Relaxed structures from a DFT study of an N vacancy near the interface of pseudomorphic Al0.5Ga0.5N on GaN(0001)

They can include metastable forms and reference structures, such as a clean host or a free molecule. Learned potentials proposed many of the starting structures, and made any amorphous part.

A periodic cell (Al40Ga120N159, charge +2, net moment 1 μB), relaxed in r2SCAN:
319
Lattice="12.7344 0 0 0 11.0283 0 0 0 25.6158" pbc="T T T"
N 0.002 1.839 0.727
N 3.182 1.837 0.684
N 6.369 1.839 0.727
N 9.55 1.837 0.681
N 1.591 4.594 0.684
N 4.777 4.596 0.728
N 7.958 4.594 0.682
N 11.145 4.596 0.727
N -0.001 7.351 0.683
N 3.186 7.353 0.729
N 6.366 7.351 0.683
N 9.553 7.353 0.727
N 1.594 10.11 0.728
N 4.774 10.108 0.683
N 7.961 10.11 0.727
N 11.142 10.108 0.682
Ga 1.6 0.922 1.346
Ga 4.773 0.915 1.334
Ga 7.967 0.922 1.345
Ga 11.14 0.916 1.333
Ga 0.008 3.679 1.346
Ga 3.181 3.673 1.335
Ga 6.376 3.679 1.346
Ga 9.548 3.672 1.333
Ga 1.589 6.43 1.334
Ga 4.784 6.436 1.347
Ga 7.957 6.429 1.334
Ga 11.151 6.436 1.346
Ga 3.192 9.193 1.346
Ga 6.365 9.187 1.334
Ga 9.559 9.193 1.345
Ga 12.732 9.187 1.334
N 1.592 0.92 3.303
N 4.772 0.918 3.296
N 7.96 0.921 3.301
N 11.139 0.919 3.294
N 0.001 3.678 3.303
N 3.18 3.676 3.298
N 6.367 3.678 3.303
N 9.548 3.676 3.295
N 1.589 6.433 3.299
N 4.776 6.435 3.306
N 7.956 6.433 3.296
N 11.143 6.435 3.303
N 3.184 9.191 3.305
N 6.364 9.189 3.297
N 9.551 9.192 3.302
N 12.731 9.189 3.297
Ga 3.181 1.839 3.935
Ga 6.363 1.838 3.932
Ga 9.548 1.84 3.935
Ga 12.729 1.838 3.932
Ga 1.589 4.596 3.936
Ga 4.771 4.594 3.932
Ga 7.957 4.596 3.936
Ga 11.137 4.595 3.932
Ga 3.179 7.352 3.93
Ga 6.365 7.353 3.936
Ga 9.546 7.352 3.932
Ga 12.731 7.353 3.936
Ga 1.586 10.11 3.932
Ga 4.773 10.111 3.936
Ga 7.955 10.11 3.931
Ga 11.139 10.111 3.935
N -0.001 1.839 5.889
N 3.183 1.838 5.891
N 6.365 1.838 5.888
N 9.55 1.839 5.889
N 1.591 4.597 5.896
N 4.774 4.596 5.893
N 7.958 4.596 5.891
N 11.141 4.595 5.889
N 0 7.352 5.896
N 3.182 7.352 5.895
N 6.366 7.352 5.895
N 9.549 7.353 5.889
N 1.591 10.108 5.893
N 4.774 10.109 5.895
N 7.958 10.11 5.887
N 11.141 10.11 5.889
Ga 1.591 0.92 6.525
Ga 4.777 0.921 6.525
Ga 7.96 0.919 6.526
Ga 11.142 0.92 6.526
Ga 3.184 3.674 6.525
Ga 6.369 3.675 6.526
Ga 9.551 3.676 6.526
Ga 12.732 3.675 6.526
Ga 1.591 6.433 6.519
Ga 4.777 6.432 6.518
Ga 7.962 6.432 6.526
Ga 11.14 6.432 6.526
Ga 3.183 9.192 6.517
Ga 6.371 9.192 6.525
Ga 9.55 9.191 6.525
Ga 12.732 9.192 6.525
N 1.59 0.916 8.482
N 4.773 0.917 8.48
N 7.957 0.921 8.481
N 11.141 0.921 8.479
N 0 3.678 8.483
N 3.182 3.674 8.48
N 6.364 3.677 8.483
N 9.549 3.678 8.479
N 1.595 6.436 8.498
N 4.771 6.435 8.498
N 7.956 6.434 8.481
N 11.143 6.434 8.483
N 3.182 9.186 8.498
N 6.367 9.191 8.479
N 9.549 9.191 8.481
N 12.731 9.191 8.479
Ga 3.183 1.835 9.115
Ga 6.365 1.837 9.118
Ga 9.55 1.84 9.117
Ga 12.73 1.837 9.118
Ga 1.592 4.586 9.114
Ga 4.771 4.585 9.115
Ga 7.959 4.595 9.116
Ga 11.138 4.594 9.119
Ga 3.183 7.353 9.07
Ga 6.375 7.359 9.113
Ga 9.548 7.354 9.118
Ga 12.726 7.359 9.113
Ga 1.579 10.111 9.115
Ga 4.784 10.113 9.113
Ga 7.959 10.112 9.118
Ga 11.138 10.113 9.116
N 0.004 1.835 11.073
N 3.184 1.837 11.067
N 6.354 1.837 11.074
N 9.551 1.84 11.068
N 1.606 4.61 11.067
N 4.757 4.608 11.071
N 7.956 4.597 11.068
N 11.141 4.594 11.074
N 0.018 7.357 11.067
N 6.349 7.357 11.066
N 9.546 7.352 11.074
N 1.594 10.087 11.071
N 4.768 10.091 11.066
N 7.952 10.109 11.073
N 11.145 10.111 11.067
Ga 1.595 0.919 11.711
Ga 4.768 0.918 11.722
Ga 7.959 0.923 11.708
Ga 11.138 0.92 11.719
Ga 3.18 3.668 11.723
Ga 6.369 3.678 11.71
Ga 9.547 3.674 11.719
Ga 12.731 3.676 11.71
Ga 1.577 6.426 11.724
Ga 4.781 6.431 11.709
Ga 7.957 6.428 11.721
Ga 11.139 6.429 11.71
Ga 3.183 9.194 11.709
Ga 6.37 9.193 11.723
Ga 9.55 9.194 11.709
Ga 12.723 9.193 11.723
N 4.794 6.457 13.642
N 3.213 9.194 13.641
N 1.623 0.932 13.654
N 4.741 0.896 13.677
N 7.988 0.939 13.655
N 11.11 0.902 13.678
N 0.033 3.696 13.654
N 3.151 3.654 13.678
N 6.394 3.696 13.654
N 9.518 3.66 13.678
N 1.569 6.42 13.668
N 7.923 6.416 13.677
N 11.175 6.452 13.654
N 6.336 9.172 13.677
N 9.581 9.209 13.655
N 12.7 9.172 13.678
Ga -0.001 1.837 14.281
Al 3.182 1.833 14.27
Ga 6.367 1.838 14.281
Al 9.549 1.839 14.268
Al 1.593 4.587 14.268
Ga 4.773 4.589 14.281
Al 7.958 4.595 14.268
Ga 11.141 4.595 14.282
Ga 3.183 7.352 14.296
Al 6.369 7.357 14.266
Ga 9.55 7.355 14.28
Al 12.727 7.357 14.268
Ga 1.585 10.109 14.281
Al 4.78 10.108 14.266
Ga 7.962 10.113 14.282
Al 11.138 10.112 14.269
N 3.149 1.819 16.159
N 9.516 1.818 16.158
N 0.029 1.855 16.233
N 6.394 1.855 16.233
N 1.558 4.578 16.155
N 4.803 4.615 16.23
N 7.924 4.575 16.158
N 11.171 4.612 16.233
N 6.329 7.331 16.154
N 12.702 7.331 16.155
N 3.211 7.369 16.236
N 9.579 7.369 16.232
N 1.622 10.124 16.23
N 4.737 10.087 16.154
N 7.986 10.126 16.234
N 11.109 10.089 16.159
Al 1.595 0.921 16.803
Ga 4.765 0.913 16.808
Al 7.962 0.922 16.803
Ga 11.133 0.914 16.808
Al 0.003 3.678 16.803
Ga 3.174 3.671 16.809
Al 6.37 3.678 16.803
Ga 9.541 3.67 16.808
Ga 1.58 6.427 16.814
Al 4.779 6.435 16.808
Ga 7.949 6.427 16.807
Al 11.145 6.435 16.803
Al 3.187 9.193 16.808
Ga 6.357 9.184 16.808
Al 9.553 9.192 16.804
Ga 12.724 9.185 16.809
N 1.625 0.938 18.695
N 7.992 0.939 18.695
N 0.034 3.696 18.695
N 6.399 3.696 18.694
N 4.809 6.453 18.697
N 11.177 6.453 18.694
N 3.217 9.21 18.697
N 9.584 9.21 18.695
N 4.742 0.899 18.764
N 11.109 0.9 18.765
N 3.15 3.657 18.764
N 9.517 3.657 18.765
N 1.558 6.414 18.767
N 7.925 6.415 18.764
N 6.333 9.171 18.763
N 12.701 9.171 18.764
Ga 0.006 1.842 19.335
Al 3.178 1.834 19.334
Ga 6.373 1.842 19.335
Al 9.545 1.835 19.334
Al 1.586 4.591 19.336
Ga 4.782 4.598 19.337
Al 7.953 4.592 19.334
Ga 11.149 4.599 19.335
Al 6.362 7.349 19.335
Al 12.728 7.349 19.336
Ga 3.19 7.356 19.338
Ga 9.557 7.356 19.335
Ga 1.597 10.113 19.337
Al 4.77 10.106 19.336
Ga 7.965 10.113 19.335
Al 11.136 10.106 19.334
N 3.147 1.817 21.228
N 9.514 1.817 21.227
N 1.556 4.574 21.229
N 7.922 4.574 21.227
N 6.331 7.331 21.228
N 12.698 7.331 21.229
N 4.739 10.088 21.229
N 11.106 10.088 21.227
N 0.03 1.856 21.298
N 6.397 1.856 21.298
N 4.805 4.612 21.299
N 11.173 4.613 21.298
N 3.214 7.37 21.3
N 9.581 7.369 21.297
N 1.622 10.127 21.299
N 7.989 10.126 21.297
Al 1.595 0.921 21.863
Ga 4.766 0.913 21.862
Al 7.962 0.921 21.862
Ga 11.133 0.913 21.861
Al 0.003 3.678 21.863
Ga 3.174 3.67 21.862
Al 6.371 3.678 21.863
Ga 9.541 3.671 21.861
Ga 1.582 6.427 21.863
Al 4.779 6.435 21.864
Ga 7.949 6.427 21.861
Al 11.146 6.435 21.863
Al 3.187 9.192 21.864
Ga 6.358 9.185 21.862
Al 9.554 9.192 21.862
Ga 12.724 9.185 21.862
N 1.626 0.939 23.763
N 4.74 0.899 23.826
N 7.993 0.939 23.762
N 11.107 0.899 23.825
N 0.034 3.697 23.763
N 3.148 3.656 23.827
N 6.401 3.696 23.763
N 9.515 3.656 23.825
N 1.556 6.413 23.827
N 7.923 6.413 23.826
N 4.81 6.454 23.764
N 11.177 6.454 23.763
N 3.218 9.21 23.764
N 6.331 9.17 23.826
N 9.585 9.211 23.762
N 12.699 9.17 23.826
Ga 0.003 1.84 24.383
Al 3.18 1.837 24.393
Ga 6.37 1.84 24.383
Al 9.547 1.837 24.391
Al 1.588 4.594 24.393
Ga 4.778 4.597 24.384
Al 7.955 4.594 24.392
Ga 11.145 4.597 24.383
Ga 3.186 7.354 24.384
Al 6.363 7.351 24.393
Ga 9.553 7.354 24.383
Al 12.73 7.351 24.393
Ga 1.594 10.111 24.384
Al 4.771 10.108 24.393
Ga 7.962 10.111 24.383
Al 11.139 10.108 24.392

A periodic cell (Al40Ga120N159, charge +3), relaxed in r2SCAN:
319
Lattice="12.7344 0 0 0 11.0283 0 0 0 25.6158" pbc="T T T"
N 0 1.839 0.732
N 3.181 1.837 0.687
N 6.369 1.839 0.732
N 9.548 1.837 0.686
N 1.589 4.596 0.693
N 4.777 4.597 0.738
N 7.957 4.594 0.686
N 11.142 4.596 0.732
N 3.184 7.353 0.743
N 6.363 7.35 0.692
N 9.552 7.354 0.731
N 12.733 7.35 0.692
N 1.594 10.11 0.738
N 4.771 10.108 0.693
N 7.96 10.111 0.732
N 11.139 10.109 0.686
Ga 1.595 0.924 1.341
Ga 4.77 0.918 1.328
Ga 7.964 0.922 1.342
Ga 11.135 0.916 1.33
Ga 0.001 3.678 1.34
Ga 3.178 3.672 1.328
Ga 6.374 3.678 1.34
Ga 9.545 3.672 1.33
Ga 1.585 6.43 1.335
Ga 4.78 6.436 1.347
Ga 7.955 6.429 1.328
Ga 11.144 6.435 1.34
Ga 3.188 9.193 1.348
Ga 6.364 9.188 1.327
Ga 9.555 9.193 1.341
Ga 12.726 9.188 1.327
N 1.591 0.923 3.304
N 4.774 0.921 3.297
N 7.961 0.92 3.304
N 11.139 0.918 3.297
N 3.181 3.672 3.297
N 6.372 3.676 3.304
N 9.548 3.675 3.297
N 12.732 3.676 3.304
N 1.59 6.433 3.315
N 4.776 6.435 3.323
N 7.959 6.43 3.296
N 11.141 6.433 3.303
N 3.185 9.191 3.323
N 6.368 9.191 3.296
N 9.552 9.191 3.304
N 12.728 9.191 3.296
Ga 3.184 1.836 3.917
Ga 6.37 1.837 3.914
Ga 9.551 1.839 3.919
Ga 12.728 1.837 3.914
Ga 1.589 4.584 3.908
Ga 4.777 4.583 3.904
Ga 7.962 4.595 3.918
Ga 11.138 4.594 3.914
Ga 3.182 7.352 3.917
Ga 6.379 7.357 3.907
Ga 9.549 7.353 3.914
Ga 12.723 7.357 3.908
Ga 1.58 10.115 3.904
Ga 4.785 10.117 3.908
Ga 7.962 10.111 3.914
Ga 11.138 10.112 3.918
N 3.183 1.836 5.889
N 6.371 1.837 5.886
N 9.55 1.839 5.887
N 12.728 1.837 5.886
N 1.588 4.579 5.884
N 4.778 4.578 5.882
N 7.961 4.596 5.888
N 11.14 4.596 5.886
N 3.183 7.352 5.95
N 6.382 7.358 5.883
N 9.55 7.355 5.886
N 12.719 7.358 5.883
N 1.578 10.12 5.882
N 4.788 10.12 5.883
N 7.96 10.11 5.885
N 11.14 10.11 5.887
Ga 1.545 6.407 6.44
Ga 4.821 6.406 6.438
Ga 3.182 9.244 6.438
Ga 1.584 0.931 6.5
Ga 4.781 0.931 6.501
Ga 7.963 0.918 6.503
Ga 11.136 0.918 6.503
Ga 3.183 3.669 6.498
Ga 6.379 3.668 6.5
Ga 9.55 3.673 6.504
Ga 12.72 3.668 6.501
Ga 7.971 6.43 6.5
Ga 11.129 6.429 6.5
Ga 6.377 9.196 6.498
Ga 9.55 9.192 6.503
Ga 12.723 9.196 6.499
N 1.591 0.921 8.477
N 4.774 0.922 8.474
N 7.96 0.917 8.474
N 11.139 0.917 8.472
N 3.183 3.676 8.476
N 6.369 3.676 8.476
N 9.55 3.676 8.474
N 12.731 3.677 8.476
N 1.569 6.42 8.47
N 4.798 6.419 8.473
N 7.959 6.432 8.473
N 11.141 6.432 8.476
N 3.183 9.218 8.473
N 6.367 9.191 8.474
N 9.55 9.192 8.474
N 12.733 9.191 8.474
Ga 3.184 7.353 8.598
Ga 3.184 1.835 9.094
Ga 6.375 1.835 9.085
Ga 9.551 1.839 9.097
Ga 12.722 1.835 9.085
Ga 1.589 4.576 9.078
Ga 4.777 4.573 9.079
Ga 7.965 4.594 9.093
Ga 11.135 4.593 9.095
Ga 6.387 7.363 9.077
Ga 9.549 7.358 9.085
Ga 12.717 7.362 9.078
Ga 1.571 10.119 9.079
Ga 4.795 10.121 9.077
Ga 7.965 10.113 9.099
Ga 11.135 10.114 9.097
N 6.376 7.368 11.049
N 4.792 10.113 11.049
N 3.185 1.84 11.064
N 6.377 1.828 11.054
N 9.552 1.838 11.059
N 12.717 1.829 11.054
N 1.599 4.582 11.051
N 4.767 4.575 11.056
N 7.961 4.602 11.06
N 11.139 4.599 11.066
N 9.548 7.367 11.054
N 12.732 7.368 11.05
N 1.572 10.11 11.056
N 7.952 10.104 11.066
N 11.147 10.107 11.061
Ga 7.974 0.912 11.703
Ga 11.125 0.91 11.715
Ga 1.567 0.97 11.707
Ga 4.798 0.968 11.718
Ga 6.413 3.634 11.705
Ga 12.689 3.635 11.707
Ga 3.18 3.662 11.735
Ga 9.548 3.665 11.714
Ga 8.009 6.427 11.717
Ga 11.09 6.428 11.706
Ga 6.384 9.2 11.735
Ga 9.551 9.202 11.705
Ga 12.711 9.2 11.734
Ga 1.257 6.24 11.834
Ga 5.104 6.243 11.817
Ga 3.183 9.569 11.818
N 1.621 0.932 13.648
N 7.99 0.939 13.649
N 0.032 3.695 13.646
N 6.394 3.696 13.646
N 11.175 6.454 13.646
N 4.744 0.896 13.671
N 11.11 0.902 13.674
N 3.151 3.652 13.681
N 9.518 3.661 13.672
N 1.551 6.409 13.684
N 4.808 6.448 13.654
N 7.923 6.418 13.669
N 3.214 9.211 13.655
N 6.337 9.173 13.68
N 9.581 9.209 13.65
N 12.699 9.172 13.681
Al 3.182 1.826 14.282
Ga 6.378 1.835 14.295
Al 9.549 1.841 14.273
Ga 12.724 1.835 14.295
Al 1.591 4.558 14.304
Ga 4.774 4.557 14.318
Al 7.962 4.594 14.276
Ga 11.136 4.594 14.292
Ga 3.183 7.351 14.282
Al 6.392 7.372 14.299
Ga 9.55 7.361 14.295
Al 12.702 7.371 14.304
Ga 1.556 10.123 14.319
Al 4.806 10.12 14.3
Ga 7.971 10.118 14.293
Al 11.13 10.117 14.278
N 3.149 1.817 16.16
N 9.516 1.819 16.157
N 0.029 1.855 16.234
N 6.394 1.855 16.234
N 1.557 4.574 16.169
N 4.802 4.612 16.241
N 7.923 4.576 16.157
N 11.171 4.612 16.233
N 6.331 7.332 16.165
N 12.699 7.332 16.169
N 3.211 7.369 16.21
N 9.578 7.368 16.234
N 1.62 10.125 16.241
N 4.74 10.089 16.165
N 7.986 10.126 16.235
N 11.108 10.089 16.16
Al 1.594 0.926 16.825
Ga 4.766 0.917 16.831
Al 7.965 0.922 16.818
Ga 11.129 0.914 16.825
Ga 3.172 3.665 16.837
Al 6.376 3.677 16.823
Ga 9.54 3.669 16.823
Al 12.732 3.676 16.824
Ga 1.58 6.427 16.831
Al 4.78 6.436 16.822
Ga 7.952 6.423 16.829
Al 11.141 6.432 16.824
Al 3.188 9.193 16.823
Ga 6.362 9.187 16.834
Al 9.554 9.193 16.82
Ga 12.716 9.188 16.836
N 1.625 0.938 18.703
N 7.991 0.939 18.699
N 0.033 3.696 18.702
N 6.4 3.696 18.701
N 4.805 6.454 18.699
N 11.175 6.453 18.702
N 3.216 9.207 18.699
N 9.584 9.21 18.701
N 4.741 0.899 18.771
N 11.109 0.9 18.769
N 3.15 3.656 18.774
N 9.517 3.658 18.767
N 1.56 6.415 18.769
N 7.924 6.414 18.77
N 6.333 9.171 18.772
N 12.701 9.171 18.774
Al 9.544 1.835 19.349
Ga 0.005 1.842 19.356
Al 3.177 1.833 19.356
Ga 6.375 1.842 19.355
Al 1.584 4.591 19.354
Ga 4.783 4.599 19.357
Al 7.953 4.591 19.352
Ga 11.147 4.599 19.355
Al 6.36 7.348 19.353
Al 12.726 7.348 19.354
Ga 3.19 7.356 19.36
Ga 9.557 7.357 19.355
Ga 1.598 10.113 19.357
Al 4.768 10.105 19.353
Ga 7.966 10.115 19.355
Al 11.134 10.107 19.353
N 3.147 1.817 21.238
N 9.514 1.817 21.233
N 1.555 4.575 21.236
N 7.922 4.574 21.235
N 6.329 7.331 21.235
N 12.698 7.331 21.236
N 4.737 10.088 21.236
N 11.106 10.088 21.235
N 0.03 1.856 21.305
N 6.396 1.856 21.305
N 4.805 4.614 21.306
N 11.172 4.613 21.305
N 3.213 7.37 21.308
N 9.58 7.37 21.305
N 1.622 10.126 21.306
N 7.988 10.127 21.305
Al 1.595 0.921 21.881
Ga 4.765 0.913 21.88
Al 7.963 0.922 21.878
Ga 11.131 0.914 21.878
Al 0.003 3.679 21.88
Ga 3.173 3.671 21.881
Al 6.37 3.679 21.879
Ga 9.54 3.67 21.878
Ga 1.581 6.427 21.882
Al 4.779 6.436 21.882
Ga 7.948 6.427 21.878
Al 11.146 6.435 21.879
Al 3.187 9.193 21.883
Ga 6.356 9.184 21.879
Al 9.554 9.193 21.878
Ga 12.723 9.184 21.88
N 1.626 0.939 23.771
N 4.74 0.898 23.834
N 7.994 0.94 23.769
N 11.107 0.899 23.832
N 0.035 3.697 23.771
N 3.148 3.657 23.835
N 6.401 3.697 23.771
N 9.515 3.656 23.831
N 1.557 6.414 23.837
N 7.923 6.413 23.833
N 4.809 6.454 23.774
N 11.178 6.454 23.77
N 3.218 9.21 23.774
N 6.331 9.17 23.835
N 9.585 9.211 23.769
N 12.7 9.17 23.835
Ga 0.003 1.841 24.394
Al 3.18 1.836 24.403
Ga 6.372 1.841 24.394
Al 9.547 1.836 24.402
Al 1.587 4.594 24.406
Ga 4.78 4.598 24.397
Al 7.955 4.593 24.402
Ga 11.146 4.598 24.394
Ga 3.187 7.355 24.4
Al 6.363 7.35 24.406
Ga 9.555 7.355 24.393
Al 12.73 7.35 24.406
Ga 1.596 10.112 24.397
Al 4.771 10.107 24.406
Ga 7.963 10.113 24.393
Al 11.138 10.108 24.402

A periodic cell (Al40Ga120N159, charge +3), relaxed in HSE06:
319
Lattice="12.7344 0 0 0 11.0283 0 0 0 25.6158" pbc="T T T"
N 0 1.84 0.729
N 3.181 1.838 0.685
N 6.369 1.84 0.729
N 9.548 1.838 0.684
N 1.589 4.596 0.691
N 4.777 4.598 0.736
N 7.957 4.594 0.684
N 11.143 4.597 0.728
N 3.185 7.354 0.741
N 6.363 7.351 0.691
N 9.552 7.355 0.728
N 12.733 7.351 0.691
N 1.594 10.111 0.736
N 4.771 10.108 0.691
N 7.961 10.112 0.728
N 11.139 10.109 0.684
Ga 1.595 0.925 1.336
Ga 4.771 0.92 1.322
Ga 7.964 0.923 1.337
Ga 11.136 0.917 1.324
Ga 0.001 3.678 1.336
Ga 3.178 3.672 1.322
Ga 6.375 3.678 1.336
Ga 9.545 3.673 1.324
Ga 1.586 6.431 1.33
Ga 4.78 6.437 1.344
Ga 7.956 6.429 1.322
Ga 11.144 6.435 1.336
Ga 3.188 9.194 1.344
Ga 6.364 9.19 1.321
Ga 9.555 9.194 1.337
Ga 12.726 9.19 1.322
N 1.591 0.925 3.301
N 4.774 0.922 3.293
N 7.962 0.921 3.301
N 11.139 0.919 3.293
N 3.181 3.672 3.293
N 6.372 3.677 3.3
N 9.548 3.676 3.293
N 12.732 3.677 3.3
N 1.59 6.434 3.314
N 4.775 6.436 3.322
N 7.959 6.431 3.292
N 11.141 6.433 3.3
N 3.185 9.191 3.323
N 6.368 9.192 3.292
N 9.552 9.191 3.301
N 12.728 9.192 3.292
Ga 3.184 1.837 3.913
Ga 6.37 1.838 3.91
Ga 9.551 1.84 3.915
Ga 12.728 1.838 3.91
Ga 1.589 4.584 3.903
Ga 4.777 4.583 3.899
Ga 7.962 4.596 3.914
Ga 11.138 4.595 3.911
Ga 3.182 7.352 3.914
Ga 6.38 7.358 3.903
Ga 9.549 7.354 3.91
Ga 12.723 7.358 3.903
Ga 1.579 10.117 3.9
Ga 4.787 10.118 3.903
Ga 7.962 10.112 3.91
Ga 11.138 10.113 3.914
N 3.183 1.837 5.888
N 6.372 1.837 5.884
N 9.551 1.84 5.885
N 12.728 1.838 5.884
N 1.587 4.578 5.88
N 4.779 4.577 5.878
N 7.961 4.597 5.886
N 11.14 4.597 5.885
N 6.384 7.36 5.879
N 9.55 7.356 5.883
N 12.718 7.36 5.88
N 1.577 10.122 5.878
N 4.79 10.122 5.88
N 7.961 10.111 5.883
N 11.14 10.111 5.885
N 3.183 7.353 5.96
Ga 1.539 6.404 6.434
Ga 4.827 6.404 6.433
Ga 3.183 9.252 6.433
Ga 1.584 0.932 6.498
Ga 4.782 0.933 6.498
Ga 7.964 0.918 6.5
Ga 11.136 0.919 6.5
Ga 3.183 3.67 6.495
Ga 6.38 3.668 6.497
Ga 9.551 3.674 6.502
Ga 12.72 3.668 6.498
Ga 7.972 6.431 6.498
Ga 11.129 6.43 6.498
Ga 6.378 9.197 6.496
Ga 9.55 9.193 6.5
Ga 12.723 9.197 6.496
N 1.591 0.922 8.477
N 4.775 0.923 8.474
N 7.961 0.917 8.473
N 11.14 0.918 8.47
N 3.183 3.678 8.475
N 6.369 3.677 8.475
N 9.55 3.676 8.473
N 12.731 3.678 8.476
N 1.569 6.42 8.465
N 4.799 6.42 8.468
N 7.959 6.434 8.472
N 11.142 6.434 8.475
N 0 9.191 8.474
N 3.183 9.219 8.468
N 6.367 9.191 8.473
N 9.55 9.193 8.473
Ga 3.184 7.354 8.556
Ga 3.184 1.836 9.092
Ga 6.376 1.835 9.083
Ga 9.551 1.839 9.095
Ga 12.722 1.836 9.083
Ga 1.589 4.578 9.076
Ga 4.777 4.576 9.078
Ga 7.965 4.595 9.091
Ga 11.135 4.594 9.093
Ga 6.386 7.363 9.075
Ga 9.55 7.359 9.083
Ga 12.719 7.362 9.076
Ga 1.573 10.119 9.078
Ga 4.793 10.121 9.075
Ga 7.965 10.114 9.098
Ga 11.136 10.115 9.095
N 6.375 7.367 11.05
N 3.185 1.841 11.065
N 6.379 1.829 11.054
N 9.552 1.839 11.06
N 12.716 1.829 11.054
N 1.598 4.583 11.053
N 4.768 4.577 11.057
N 7.961 4.604 11.061
N 11.139 4.601 11.067
N -0.001 7.367 11.052
N 9.548 7.369 11.054
N 1.573 10.111 11.057
N 4.792 10.115 11.051
N 7.952 10.104 11.067
N 11.148 10.107 11.061
Ga 7.975 0.912 11.702
Ga 11.124 0.91 11.714
Ga 1.565 0.973 11.705
Ga 4.8 0.971 11.717
Ga 6.415 3.632 11.703
Ga 12.688 3.633 11.704
Ga 3.18 3.663 11.736
Ga 9.548 3.666 11.713
Ga 8.011 6.429 11.715
Ga 11.088 6.431 11.704
Ga 6.383 9.201 11.735
Ga 9.551 9.204 11.704
Ga 12.712 9.2 11.735
Ga 1.24 6.23 11.844
Ga 5.122 6.234 11.826
Ga 3.184 9.59 11.827
N 1.62 0.932 13.648
N 7.989 0.939 13.65
N 0.032 3.696 13.646
N 6.393 3.696 13.646
N 11.175 6.454 13.646
N 4.745 0.897 13.671
N 11.111 0.903 13.674
N 3.152 3.654 13.683
N 9.519 3.662 13.673
N 1.552 6.41 13.687
N 4.808 6.448 13.656
N 7.924 6.42 13.669
N 3.213 9.212 13.657
N 6.337 9.174 13.682
N 9.58 9.209 13.651
N 12.701 9.174 13.683
Al 3.181 1.826 14.283
Ga 6.38 1.836 14.297
Al 9.548 1.841 14.274
Ga 12.725 1.837 14.297
Al 1.589 4.557 14.307
Ga 4.775 4.558 14.323
Al 7.961 4.594 14.276
Ga 11.138 4.596 14.293
Ga 3.184 7.353 14.286
Al 6.391 7.372 14.303
Ga 9.552 7.362 14.297
Al 12.7 7.372 14.307
Ga 1.557 10.125 14.323
Al 4.804 10.12 14.303
Ga 7.972 10.12 14.295
Al 11.129 10.117 14.279
N 3.15 1.818 16.162
N 9.517 1.82 16.158
N 0.029 1.855 16.235
N 6.393 1.856 16.235
N 1.558 4.575 16.172
N 4.801 4.612 16.244
N 7.923 4.577 16.158
N 11.171 4.613 16.234
N 6.332 7.334 16.168
N 12.7 7.334 16.172
N 3.21 7.369 16.212
N 9.578 7.368 16.235
N 1.619 10.126 16.244
N 4.741 10.09 16.169
N 7.986 10.126 16.236
N 11.109 10.091 16.162
Al 1.595 0.927 16.826
Ga 4.765 0.918 16.832
Al 7.966 0.924 16.819
Ga 11.128 0.915 16.825
Ga 3.171 3.664 16.838
Al 6.378 3.678 16.824
Ga 9.539 3.669 16.823
Al 12.733 3.678 16.825
Ga 1.579 6.427 16.832
Al 4.781 6.437 16.824
Ga 7.952 6.423 16.83
Al 11.142 6.433 16.825
Al 3.189 9.195 16.825
Ga 6.362 9.188 16.835
Al 9.555 9.194 16.82
Ga 12.715 9.188 16.838
N 1.625 0.939 18.705
N 7.991 0.939 18.7
N 0.032 3.696 18.703
N 6.399 3.696 18.703
N 4.805 6.454 18.701
N 11.175 6.453 18.703
N 3.216 9.207 18.701
N 9.583 9.21 18.701
N 4.742 0.901 18.772
N 11.11 0.901 18.769
N 3.151 3.657 18.775
N 9.517 3.659 18.767
N 1.561 6.416 18.77
N 7.925 6.415 18.77
N 6.334 9.172 18.773
N 12.701 9.172 18.775
Al 9.543 1.836 19.349
Ga 0.006 1.843 19.355
Al 3.176 1.833 19.356
Ga 6.376 1.843 19.355
Al 1.583 4.591 19.354
Ga 4.784 4.601 19.357
Al 7.952 4.591 19.352
Ga 11.148 4.6 19.355
Al 6.359 7.349 19.353
Al 12.726 7.348 19.354
Ga 3.191 7.357 19.36
Ga 9.558 7.358 19.355
Ga 1.599 10.115 19.357
Al 4.768 10.105 19.353
Ga 7.968 10.116 19.354
Al 11.133 10.107 19.352
N 3.148 1.819 21.238
N 9.515 1.819 21.233
N 1.556 4.576 21.237
N 7.923 4.575 21.235
N 6.33 7.332 21.236
N 12.699 7.332 21.236
N 4.738 10.089 21.236
N 11.107 10.089 21.235
N 0.029 1.856 21.305
N 6.396 1.856 21.304
N 4.804 4.614 21.305
N 11.172 4.613 21.304
N 3.213 7.37 21.307
N 9.58 7.37 21.304
N 1.622 10.127 21.306
N 7.987 10.127 21.304
Al 1.596 0.923 21.879
Ga 4.764 0.913 21.878
Al 7.964 0.923 21.876
Ga 11.13 0.914 21.876
Al 0.004 3.68 21.878
Ga 3.172 3.671 21.879
Al 6.372 3.68 21.878
Ga 9.539 3.67 21.875
Ga 1.58 6.428 21.88
Al 4.78 6.437 21.881
Ga 7.947 6.428 21.877
Al 11.147 6.437 21.878
Al 3.188 9.194 21.881
Ga 6.356 9.184 21.878
Al 9.555 9.194 21.877
Ga 12.723 9.185 21.878
N 1.626 0.939 23.77
N 4.741 0.899 23.832
N 7.993 0.94 23.767
N 11.108 0.9 23.829
N 0.035 3.697 23.77
N 3.149 3.658 23.834
N 6.4 3.697 23.769
N 9.516 3.657 23.829
N 1.558 6.415 23.835
N 7.924 6.415 23.831
N 4.809 6.455 23.773
N 11.177 6.455 23.769
N 3.218 9.21 23.773
N 6.332 9.171 23.833
N 9.585 9.211 23.767
N 12.7 9.171 23.833
Ga 0.004 1.842 24.39
Al 3.179 1.836 24.4
Ga 6.373 1.842 24.39
Al 9.546 1.837 24.399
Al 1.587 4.594 24.404
Ga 4.78 4.599 24.394
Al 7.955 4.594 24.399
Ga 11.146 4.599 24.39
Ga 3.188 7.356 24.397
Al 6.363 7.351 24.403
Ga 9.555 7.357 24.39
Al 12.73 7.35 24.403
Ga 1.597 10.113 24.394
Al 4.771 10.107 24.403
Ga 7.964 10.114 24.39
Al 11.137 10.108 24.399
